Relaxed structures from a DFT study of W on In's site next to interstitial O in In2O3 (Ia-3)

They can include metastable forms, forms that only their symmetry keeps from distorting, and reference structures, such as a clean host or a free molecule. Many lattices were held, and may come from another functional. Learned potentials proposed many of the starting structures, and made any amorphous part.

A supercell with the defect (31 In, 49 O and 1 W atoms, charge +1), relaxed in r2SCAN:
81
Lattice="0 10.157 0 0 0 -10.157 -10.157 0 0" pbc="T T T"
In -2.521 2.197 -10.153
In -0.035 5.067 -10.153
In -7.645 2.86 -10.14
O -1.166 8.828 -9.297
O -6.494 1.256 -9.18
O -3.671 3.717 -9.19
O -8.767 6.398 -9.201
O -0.975 1.409 -8.826
O -9.226 3.654 -8.816
O -1.454 6.067 -8.754
O -3.748 0.967 -8.718
O -6.474 4.005 -8.718
O -6.003 8.542 -8.718
O -8.695 9.171 -8.74
O -4.66 6.167 -8.448
O -3.451 8.232 -8.439
In -10.141 7.617 -7.969
In -5.081 2.515 -7.938
In -2.225 10.049 -7.706
In -7.276 0.018 -7.584
In -2.913 5.038 -7.627
In -7.942 5.088 -7.624
W -4.882 7.729 -7.42
In -0.035 2.534 -7.281
O -6.38 6.182 -6.553
O -8.832 0.968 -6.507
O -1.362 4.126 -6.506
O -6.065 1.409 -6.387
O -4.133 3.686 -6.4
O -9.182 6.508 -6.436
O -1.031 8.719 -6.445
O -3.871 9.195 -6.383
O -6.309 8.712 -6.18
O -1.473 1.322 -6.081
O -8.741 3.751 -6.061
O -3.754 6.579 -6.106
In -0.027 0.016 -5.106
In -7.647 2.217 -5.071
In -2.539 2.89 -5.079
In -5.109 5.117 -5.098
In -0.007 5.086 -5.091
In -7.591 7.279 -5.111
In -5.111 0.021 -4.989
In -2.539 7.99 -5.024
O -8.682 8.839 -4.191
O -3.659 1.374 -4.096
O -6.509 3.754 -4.127
O -1.451 6.42 -4.126
O -9.197 1.422 -3.748
O -0.982 3.671 -3.748
O -3.753 4.178 -3.654
O -8.812 6.06 -3.684
O -6.041 6.517 -3.726
O -4.102 8.743 -3.688
O -1.315 9.202 -3.655
O -6.43 0.984 -3.627
In -5.069 2.576 -2.885
In -10.133 7.619 -2.919
In -7.952 10.147 -2.552
In -2.855 0.042 -2.538
In -7.297 5.077 -2.548
In -2.209 5.098 -2.517
In -0.003 2.56 -2.218
In -5.064 7.608 -2.158
O -1.311 0.994 -1.438
O -6.085 3.631 -1.351
O -8.831 4.114 -1.426
O -0.945 6.51 -1.374
O -9.154 8.736 -1.398
O -6.408 9.177 -1.357
O -4.098 1.46 -1.339
O -3.723 6.074 -1.269
O -8.696 1.351 -0.999
O -1.442 3.751 -0.976
O -6.508 6.397 -0.966
O -3.63 8.862 -0.998
In -5.041 0.016 -0.018
In -10.064 0.056 -0.018
In -5.131 4.996 -0.01
In -2.443 7.387 -0.036
In -7.655 7.918 -0.035

A supercell with the defect (31 In, 49 O and 1 W atoms, charge +1), relaxed in HSE06:
81
Lattice="0 10.157 0 0 0 -10.157 -10.157 0 0" pbc="T T T"
In -2.518 2.203 -10.154
In -7.644 2.858 -10.141
O -1.165 8.83 -9.295
O -6.486 1.252 -9.172
O -3.677 3.717 -9.186
O -8.776 6.397 -9.197
O -0.98 1.407 -8.83
O -9.225 3.654 -8.82
O -1.464 6.07 -8.762
O -3.747 0.971 -8.718
O -6.479 4.002 -8.718
O -6.006 8.522 -8.702
O -8.689 9.168 -8.746
O -4.66 6.165 -8.432
O -3.463 8.23 -8.436
In -10.143 7.617 -7.972
In -5.083 2.515 -7.936
In -2.224 10.051 -7.706
In -7.275 0.015 -7.582
In -2.916 5.035 -7.628
In -7.948 5.086 -7.624
W -4.877 7.728 -7.423
In -0.036 2.533 -7.284
O -8.829 0.973 -6.507
O -1.366 4.121 -6.508
O -6.391 6.166 -6.541
O -6.07 1.405 -6.386
O -4.129 3.688 -6.397
O -9.187 6.507 -6.439
O -1.03 8.724 -6.448
O -3.865 9.185 -6.38
O -6.298 8.708 -6.179
O -1.466 1.325 -6.083
O -8.748 3.748 -6.065
O -3.767 6.584 -6.101
In -0.022 0.018 -5.107
In -7.646 2.218 -5.072
In -2.54 2.891 -5.078
In -5.115 5.116 -5.095
In -0.014 5.088 -5.095
In -7.591 7.275 -5.113
In -5.102 0.021 -4.99
In -2.537 7.99 -5.027
O -8.677 8.839 -4.193
O -3.658 1.376 -4.089
O -6.512 3.752 -4.118
O -1.454 6.422 -4.122
O -9.187 1.422 -3.748
O -0.989 3.675 -3.749
O -3.757 4.178 -3.652
O -8.817 6.063 -3.69
O -6.048 6.516 -3.721
O -4.093 8.748 -3.685
O -1.309 9.197 -3.661
O -6.422 0.983 -3.626
In -5.069 2.578 -2.881
In -10.131 7.619 -2.922
In -7.946 10.147 -2.554
In -2.848 0.043 -2.541
In -7.302 5.078 -2.549
In -2.213 5.101 -2.516
In -0.001 2.562 -2.224
In -5.064 7.611 -2.159
O -1.306 1.002 -1.442
O -8.833 4.106 -1.428
O -0.951 6.512 -1.377
O -9.145 8.737 -1.404
O -4.085 1.467 -1.34
O -6.088 3.633 -1.346
O -3.729 6.086 -1.262
O -6.402 9.171 -1.346
O -8.693 1.347 -1
O -1.443 3.754 -0.983
O -6.513 6.397 -0.971
O -3.625 8.869 -1.001
In -5.034 0.028 -0.027
In -10.065 0.055 -0.023
In -5.136 5.001 -0.005
In -0.037 5.066 0
In -2.44 7.394 -0.039
In -7.657 7.916 -0.035

A supercell with the defect (31 In, 49 O and 1 W atoms, charge +1), relaxed in PBEsol:
81
Lattice="0 10.157 0 0 0 -10.157 -10.157 0 0" pbc="T T T"
In -2.52 2.195 -10.152
In -0.035 5.067 -10.152
In -7.646 2.862 -10.138
O -1.163 8.825 -9.295
O -6.492 1.259 -9.176
O -3.672 3.717 -9.188
O -8.765 6.398 -9.198
O -0.978 1.403 -8.824
O -9.224 3.656 -8.813
O -1.449 6.066 -8.753
O -3.749 0.967 -8.72
O -6.472 4.009 -8.72
O -6.004 8.542 -8.722
O -8.694 9.171 -8.741
O -4.663 6.163 -8.447
O -3.442 8.225 -8.435
In -10.138 7.615 -7.969
In -5.081 2.515 -7.939
In -2.225 10.041 -7.709
In -7.276 0.019 -7.582
In -2.914 5.041 -7.625
In -7.941 5.09 -7.624
W -4.891 7.726 -7.419
In -0.038 2.533 -7.28
O -6.37 6.199 -6.562
O -8.833 0.974 -6.503
O -1.362 4.122 -6.503
O -6.069 1.41 -6.387
O -4.133 3.688 -6.401
O -9.178 6.504 -6.435
O -1.029 8.717 -6.442
O -3.88 9.187 -6.388
O -6.312 8.716 -6.179
O -1.476 1.32 -6.086
O -8.742 3.751 -6.064
O -3.751 6.574 -6.105
In -0.031 0.019 -5.105
In -7.649 2.217 -5.07
In -2.54 2.891 -5.079
In -5.108 5.12 -5.099
In -0.007 5.085 -5.09
In -7.591 7.282 -5.111
In -5.112 0.023 -4.989
In -2.539 7.987 -5.027
O -8.688 8.839 -4.19
O -3.661 1.373 -4.093
O -6.507 3.756 -4.127
O -1.447 6.421 -4.121
O -9.196 1.419 -3.745
O -0.985 3.674 -3.746
O -3.753 4.178 -3.657
O -8.81 6.063 -3.688
O -6.045 6.516 -3.728
O -4.099 8.746 -3.69
O -1.317 9.2 -3.656
O -6.43 0.99 -3.627
In -5.067 2.578 -2.886
In -10.133 7.62 -2.92
In -7.952 10.146 -2.555
In -2.857 0.041 -2.537
In -7.297 5.078 -2.55
In -2.207 5.099 -2.517
In -0.003 2.56 -2.216
In -5.063 7.608 -2.159
O -1.311 0.995 -1.435
O -6.09 3.63 -1.351
O -8.83 4.111 -1.422
O -0.946 6.51 -1.371
O -9.151 8.738 -1.397
O -6.408 9.173 -1.359
O -4.095 1.46 -1.339
O -3.723 6.076 -1.271
O -8.695 1.351 -1.002
O -1.441 3.749 -0.978
O -6.504 6.398 -0.971
O -3.634 8.86 -0.996
In -5.043 0.018 -0.02
In -10.063 0.056 -0.019
In -5.129 4.995 -0.014
In -2.446 7.383 -0.032
In -7.653 7.919 -0.036

A supercell with the defect (31 In, 49 O and 1 W atoms, charge +1), relaxed in RPBE:
81
Lattice="0 10.157 0 0 0 -10.157 -10.157 0 0" pbc="T T T"
In -0.034 5.064 -10.151
In -2.517 2.19 -10.15
In -7.647 2.86 -10.134
O -1.17 8.83 -9.307
O -6.505 1.252 -9.179
O -3.657 3.719 -9.19
O -8.752 6.391 -9.203
O -0.969 1.413 -8.827
O -9.226 3.646 -8.818
O -3.753 0.963 -8.707
O -6.465 4.006 -8.707
O -1.439 6.061 -8.745
O -6.007 8.536 -8.73
O -8.699 9.173 -8.73
O -4.67 6.165 -8.464
O -3.438 8.219 -8.434
In -10.137 7.616 -7.973
In -5.078 2.511 -7.935
In -2.219 10.045 -7.704
In -7.277 0.02 -7.574
In -2.915 5.045 -7.624
In -7.935 5.093 -7.624
W -4.894 7.724 -7.421
In -0.038 2.538 -7.277
O -6.363 6.202 -6.573
O -8.843 0.974 -6.514
O -1.357 4.129 -6.514
O -6.067 1.423 -6.376
O -4.137 3.677 -6.394
O -9.18 6.518 -6.431
O -1.02 8.706 -6.436
O -3.882 9.202 -6.391
O -6.325 8.723 -6.173
O -1.493 1.314 -6.086
O -8.729 3.762 -6.061
O -3.738 6.565 -6.106
In -0.034 0.02 -5.106
In -7.652 2.221 -5.068
In -2.541 2.892 -5.079
In -5.108 5.123 -5.1
In -0.008 5.091 -5.094
In -7.592 7.285 -5.11
In -5.119 0.021 -4.98
In -2.541 7.991 -5.027
O -8.676 8.852 -4.199
O -3.65 1.368 -4.095
O -6.517 3.766 -4.133
O -1.461 6.415 -4.129
O -9.204 1.43 -3.753
O -0.98 3.665 -3.754
O -8.816 6.062 -3.679
O -6.042 6.529 -3.733
O -4.105 8.735 -3.691
O -6.427 0.993 -3.61
O -3.76 4.186 -3.647
O -1.313 9.205 -3.644
In -5.064 2.579 -2.888
In -10.134 7.622 -2.923
In -7.299 5.077 -2.55
In -7.954 10.143 -2.556
In -2.857 0.041 -2.534
In -2.205 5.098 -2.52
In -0.003 2.561 -2.216
In -5.063 7.603 -2.156
O -1.302 0.988 -1.442
O -8.836 4.117 -1.432
O -0.937 6.515 -1.37
O -9.156 8.728 -1.393
O -6.405 9.175 -1.371
O -4.1 1.47 -1.331
O -6.092 3.611 -1.349
O -3.724 6.066 -1.281
O -8.681 1.348 -1.005
O -1.452 3.752 -0.975
O -6.511 6.387 -0.966
O -3.625 8.861 -0.992
In -5.046 0.016 -0.018
In -10.054 0.061 -0.015
In -5.124 4.98 -0.023
In -2.445 7.371 -0.036
In -7.653 7.918 -0.038
